DFT results

According to DD-r²SCAN, a Sc–Cu defect pair (Sc_{Hf}–Cu_{i}) in baddeleyite-type HfO2 (total magnetic moment 1 μB for q = +1 and 0 μB for q = 0) (remark: such barriers missed their lab check, and real ones can be far lower) has a classical electron trapping barrier from configuration-coordinate potential energy curves, defect charge +1 before capture of 1.20 eV and a nonradiative electron capture barrier in the Marcus approximation, charge state +1 before capture of 0.38 eV.

According to DD-r²SCAN, a N–vacancy defect pair (NC–VSi) in 4H-SiC in P63mc (C_h–Si_k site pair, total magnetization 1 μ_B (q = -2) and 0 μ_B (q = -3)) (remark: such barriers missed their lab check, and real ones can be far lower) has a classical electron trapping barrier from configuration-coordinate potential energy curves, defect charge -2 before capture of 0.02 eV and a nonradiative electron capture barrier in the Marcus approximation, charge state -2 before capture of 0.03 eV.

According to r2SCAN, W replacing Al (WAl) in α-Al2O3 (total magnetic moment 0 μB for q = +3 and 1 μB for q = +2) (remark: a lower state was found; such barriers missed their lab check, and real ones can be far lower) has a classical barrier for hole capture at charge state +2 (configuration-coordinate diagram) of 0.07 eV and a Marcus barrier height for hole trapping at the defect with charge +2 of 0.06 eV.